Simulation summary

compound & system & theory & remark & log10 of the forward rate constant in s⁻¹ at 200 °C, per site at unit coverages & log10 of the forward rate constant in s⁻¹ at 300 °C, per site at unit coverages & log10 of the forward rate constant in s⁻¹ at 400 °C, per site at unit coverages & log₁₀(k_−1/s⁻¹), reverse step, per site with θ = 1 for each reacting adsorbate, T = 300 °C \\
\hline
elementary step Ir(hfac)* + O* → Ir* + CF₃C(O)₂CHC(CF₃)O* on the Ir(100) surface & hfac: hexafluoroacetylacetonate & harmonic transition-state theory on r2SCAN+rVV10//rev-vdW-DF2 & the same calculation in rev-vdW-DF2 missed its lab check on barriers; only an estimate, as no saddle converged & -3.7 & -0.7 & 1.4 & 4.6 \\